Calculations on the etch step (*O)2SiF2 + H2O(g) → (*O)SiF2(OH) + *OH (H2O breaking the Si-O back bond; once the site has reacted with 1 HF) on α-cristobalite SiO2(101) with 4.9 F per nm² (1.63 nm² cell) with rev-vdW-DF2//r²SCAN+rVV10 (remark: r2SCAN+rVV10 missed its lab check on barriers; a lower path may exist) yield an activation barrier (from the adsorbed state) of 1.07 eV, a transition-state energy (relative to the separated reactants) of 0.81 eV, a reverse barrier of 0.83 eV and an overall barrier (largest rise from any state to a later one) of 1.07 eV.
Calculations on the etch step (*Si)GeHF2 + HCl(g) → *SiH + GeHClF2(g) (HCl breaking the last Ge-Si back bond) on Si(111) surface with each topmost Si atom bonded to one H atom (1.15 nm² surface cell) with HSE06-D3(BJ)//r²SCAN+rVV10 with a ωB97M-V cluster correction (remark: r2SCAN+rVV10 missed its lab check on barriers) yield an activation barrier (from the adsorbed state) of 2.01 eV, a transition-state energy (relative to the separated reactants) of 1.74 eV and a reverse barrier (from the adsorbed products) of 2.09 eV.
Calculations on the etch step (*N)2(*NH)Si(SH) + HF(g) + H2O(g) → (*N)2(*NH)SiF + H2O(g) + H2S(g) (HF replacing SH, with H2O as the proton's relay) on (0001) face of beta-Si₃N₄ carrying 6.0 NH₂ and 6.0 NH groups per square nanometer (1.50 nm² surface cell) with HSE06-D3(BJ)//r²SCAN+rVV10 with a ωB97M-V cluster correction (remark: r2SCAN+rVV10 missed its lab check on barriers; a barrierless path may exist; a higher saddle may lie on the way; a lower adsorbed state, with the proton already passed, may exist) yield an activation barrier (from the adsorbed state) of 1.72 eV.
Calculations on the reaction SiCl4(g) → SiCl3* + Cl* (dissociative adsorption) at neighbouring atoms of two dimers in one row (bare Ge and bare Ge) on otherwise H-covered Si(001) with a (2×1) reconstruction (2.36 nm² surface cell) with HSE06-D3(BJ)//r²SCAN+rVV10 (remark: r2SCAN+rVV10 missed its lab check on barriers; a barrierless path may exist) yield an activation barrier (from the adsorbed state) of 0.36 eV, a transition-state energy (relative to the separated reactants) of -0.14 eV, a reverse barrier of 2.13 eV and an overall barrier (largest rise from any state to a later one) of 0.36 eV.